DFT results

Compound & Symmetry & Theory & Result \\
\hline
HgZnBr4 & I-4 & HSE06 & computed direct gap E$_{g}$^dir 3.20 eV \\
Mg$_{4}$Mo$_{3}$O$_{12}$ & Pnma, orthorhombic & r²SCAN+U & shear modulus 53 GPa; Young's modulus of elasticity 134 GPa \\
TaNb$_{2}$AuC$_{2}$S & R3m, rhombohedral & r²SCAN & B$_{0}$ 192 GPa \\
GaVSiO$_{5}$ & Pnma, orthorhombic & r²SCAN & magnetic moment 0.00 μB/atom \\